[DFT (PBE)] ZrNbN2 (space group P-6m2), neutral N interstitial, 36-atom cell: density of states within about 0.4 eV of the Fermi level = 0.342 states/eV per atom
[DFT (PBEsol)] monoclinic NiPt₃Si₄ (space group Pm, no. 6): density of states within about 0.4 eV of the Fermi level = 0.265 states/eV per atom
[DFT (PBEsol)] C15 HfZn₂, point defect In_Zn, 1 in 16: density of states within about 0.4 eV of the Fermi level = 0.868 states/eV per atom
[DFT-LDA] cubic C₃Hf₄N (space group Pm3̄m, no. 221), point defect O_C, 1 in 12: density of states within about 0.4 eV of the Fermi level = 0.180 states/eV per atom